Calculations on a neutral native nitrogen interstitial in In2Ga3N5 (space group Cm) (30-atom simulation cell, with respect to the elemental phases) with MACE-MPA-0 (machine-learned potential) yield an E_form of 2.71 eV. With HSE06 hybrid DFT, we obtain for neutral antisite germanium on the rhodium sublattice (5-fold site) in Rh5Ge7 (space group I4mm) (Ge-rich limit, 36-atom supercell) (remark: doubtful: it includes the strain energy of another functional's geometry) an E_form of 2.04 eV. With r²SCAN+D4, we obtain for a neutral Se vacancy (4-fold site) in NaAlSe2 (space group C2/m) (32-atom cell, from the pure elements) (remark: doubtful: it includes the strain energy of another functional's geometry) an E_form of 3.33 eV. Calculations on a neutral vacancy on the antimony sublattice in Al4As3Sb (space group I2_12_12_1) (32-atom simulation cell, with respect to the elemental phases) with BEEF-vdW (remark: doubtful: it includes the strain energy of another functional's geometry) yield an E_form of 2.90 eV. Calculations on a neutral vacancy on the barium sublattice in BaPtAl2 (space group R3m) (32-atom simulation cell, with respect to the elemental phases) with SevenNet-l3i5 (machine-learned potential) yield an E_form of 1.87 eV. With DFT (PBEsol), we obtain for a neutral Sc-on-Se antisite in Sc5Se4S (space group I4/m) (30-atom cell, from the pure elements) an E_form of 5.63 eV. Calculations on a neutral Pd vacancy in PdRh2Se4 (space group I41/amd) (28-atom cell, from the pure elements) with r2SCAN meta-GGA yield an E_form of 0.88 eV. Calculations on a neutral vacancy on the hafnium sublattice in HfZr5N3 (space group Cmmm) (36-atom simulation cell, with respect to the elemental phases) with vdW-DF2 (remark: doubtful: it includes the strain energy of another functional's geometry) yield an E_form of 2.85 eV. With DFT (PBEsol), we obtain for neutral antisite niobium on the aluminum sublattice (next to 3 Al, 12 Fe and 1 Nb) in NbFe8Al3 (space group P3m1) (36-atom simulation cell, with respect to the elemental phases) an E_form of -0.22 eV. Calculations on a neutral vacancy on the oxygen sublattice in NpCuPO (space group P4/nmm) (32-atom simulation cell, with respect to the elemental phases) with DFT (PBEsol) yield an E_form of 4.92 eV. With r²SCAN+SOC, we obtain for a neutral vacancy on the scandium sublattice in ScAgGa (space group P-6m2) (36-atom simulation cell, with respect to the elemental phases) an E_form of 2.46 eV. Calculations on a neutral Nb vacancy (site 4 of 5) in Nb14WFe (space group P4/mmm) (32-atom cell, from the pure elements) with r²SCAN+rVV10 (remark: doubtful: it includes the strain energy of another functional's geometry) yield an E_form of 2.67 eV. With DFT (PBEsol), we obtain for a neutral vacancy on the molybdenum sublattice (site 2 of 2) in Hf2Mo4CN5 (space group C2) (36-atom simulation cell, with respect to the elemental phases) an E_form of 1.73 eV. With DFT-LDA, we obtain for a neutral La vacancy in LaGaSe2 (space group C2) (32-atom cell, from the pure elements) (remark: doubtful: it includes the strain energy of another functional's geometry) an E_form of 5.81 eV. With r²SCAN+SOC, we obtain for neutral copper at an interstitial site in Mg3Zn4S5Se2 (space group R3m) (42-atom simulation cell, with respect to the elemental phases) (remark: doubtful: it includes the strain energy of another functional's geometry) an E_form of 3.13 eV. With PET-OMat-S+D3(BJ) (machine-learned potential), we obtain for a neutral Al-on-Ga antisite (site 3 of 6) in Ga3AlAs4 (space group P3m1) (48-atom cell, from the pure elements) an E_form of -0.24 eV. With HSE06 hybrid DFT, we obtain for a neutral vacancy on the niobium sublattice (site 1 of 5) in Nb14VSn (space group P4/mmm) (32-atom simulation cell, with respect to the elemental phases) (remark: doubtful: it includes the strain energy of another functional's geometry) an E_form of 2.55 eV. With HSE06+D3(BJ), we obtain for a neutral Te-on-Mo antisite (next to 1 S, 3 Se and 2 Te) in Mo4S2Se5Te (space group Pm) (24-atom cell, from the pure elements) (remark: doubtful: it includes the strain energy of another functional's geometry) an E_form of 4.91 eV. Calculations on a neutral Zn vacancy (site 3 of 3) in Sr2Zn4AlGe3 (space group P-4m2) (30-atom cell, from the pure elements) with r²SCAN+D3(BJ) yield an E_form of 0.88 eV. With HSE06 hybrid DFT, we obtain for a neutral vacancy on the iodine sublattice (4-fold site) in Li2TlI3 (space group P-4m2) (48-atom simulation cell, with respect to the elemental phases) (remark: doubtful: it includes the strain energy of another functional's geometry) an E_form of 3.83 eV. Calculations on a neutral vacancy on the magnesium sublattice (next to 10 Mg and 2 Y) in Mg14YSn (space group P-6m2) (32-atom simulation cell, with respect to the elemental phases) with DFT (PBEsol) yield an E_form of 1.24 eV. With rev-vdW-DF2, we obtain for a neutral vacancy on the tin sublattice in Ca4SnP (space group P4/mmm) (24-atom simulation cell, with respect to the elemental phases) (remark: doubtful: it includes the strain energy of another functional's geometry) an E_form of 3.05 eV. With PET-OMat-S (machine-learned potential), we obtain for a neutral native magnesium interstitial in MgGe2I6 (space group P-1) (36-atom simulation cell, with respect to the elemental phases) (remark: doubtful: it includes the strain energy of another functional's geometry) an E_form of 0.60 eV. Calculations on a neutral vacancy on the phosphorus sublattice in B6N5P (space group Pmm2) (48-atom simulation cell, with respect to the elemental phases) with HSE06 hybrid DFT (remark: doubtful: it includes the strain energy of another functional's geometry) yield an E_form of 1.15 eV.